Calculated properties

At the PBE+D4 level, Ag$_{4}$Cl$_{5}$Li in P$\bar{1}$ shows a cell volume per atom of 20.4 Å3/atom.